According to r2SCAN+rVV10, the reaction [C6H5O]* + HfCl4 → Cl* + [C6H5O]HfCl3 at a full inhibitor layer of phenol (bound by phenol → C6H5O* + H*; 1.7 per nm²) on amorphous Si3N4 with 4.3 NH2 and 4.3 NH per nm² (1.16 nm² cell) (remark: one patch of a glass that a learned potential made; the slab has a lower form) has a reacting Hf···O separation at the transition state of 2.18 Å, a reacting Cl···Si separation at the transition state of 2.29 Å, a reacting Hf···Cl separation at the transition state of 2.66 Å and a reacting O···Si separation at the transition state of 2.16 Å.
At the r2SCAN+rVV10 level, the reaction Hf(NO3)4 → Hf(NO3)3* + NO3* at a full inhibitor layer of acetic acid (bound by AcOH + OH* → C2H3O2* + H2O; 6.7 per nm²), less one molecule per cell, on a-HfO₂ slab with 6.7 surface OH per nm² (in-plane cell area 1.19 nm²) (remark: an unconfirmed saddle; one patch of a glass that a learned potential made) shows a reacting Hf-O distance at the transition state, shortest of 5 of 2.31 Å and a longest reacting Hf–O bond distance in the transition-state structure, of 5 of 3.11 Å.
According to r2SCAN+rVV10, the reaction HfCl4 → HfCl3* + Cl* at a full inhibitor layer of (dimethylamino)trimethylsilane (bound by SiMe3(NMe2) → SiC3H9* + C2H6N*; 0.7 per nm²) on dried amorphous SiO₂ surface exposing strained Si sites (free OH density 1.4 nm⁻²) (in-plane cell area 1.45 nm²) (remark: one patch of a glass that a learned potential made; the slab has a lower form) has a reacting Hf···O separation at the transition state of 2.09 Å, a reacting Cl···Si separation at the transition state of 2.21 Å, a reacting Hf···Cl separation at the transition state of 2.64 Å and a reacting O···Si separation at the transition state of 2.25 Å.
According to r2SCAN+rVV10, the reaction HfCl4 → HfCl3* + Cl* at a full inhibitor layer of butanethiol (bound by BuSH + OH* → C4H9S* + H2O; 5.8 per nm²) on (0001)-oriented hexagonal La₂O₃ with a hydroxyl-terminated surface carrying 10.0 OH sites per nm² (in-plane cell area 1.20 nm²) (remark: an unconfirmed saddle; the inhibitors move aside, over an unknown barrier; the slab has a lower form; the surface has many forms, and lower ones may exist) has a reacting Hf···O separation at the transition state of 2.87 Å, a reacting Cl···La separation at the transition state of 3.28 Å, a reacting Hf···Cl separation at the transition state of 2.62 Å and a reacting O···La separation at the transition state of 2.65 Å.
According to r2SCAN+rVV10, the reaction [C7H5O2]* + Hf(NMe2)4 → NMe2* + [C7H5O2]Hf(NMe2)3* (Hf(NMe2)4 = tetrakis(dimethylamido)hafnium) at a full inhibitor layer of benzoic acid (bound by PhCOOH → C7H5O2* + ½ H2; 2.0 per nm²) on pristine W(110) (in-plane cell area 1.48 nm²) has a reacting Hf···O separation at the transition state of 2.16 Å, a reacting Hf···N separation at the transition state of 2.61 Å and a reacting N···W separation at the transition state of 2.57 Å.
According to r2SCAN+rVV10, the reaction [C2H5O]* + HfCl4 → Cl* + [C2H5O]HfCl3 at a full inhibitor layer of ethanol (bound by EtOH → C2H5O* + ½ H2; 7.8 per nm²), less one molecule per cell, on uncovered cubic TaN(100) in a distorted form (in-plane cell area 1.54 nm²) (remark: an unconfirmed saddle; the ideal slab's distortion is peculiar to this cell) has a reacting Hf···O separation at the transition state of 3.04 Å, a reacting Cl···Ta separation at the transition state of 3.58 Å, a reacting Hf···Cl separation at the transition state of 2.31 Å and a reacting O···Ta separation at the transition state of 2.20 Å.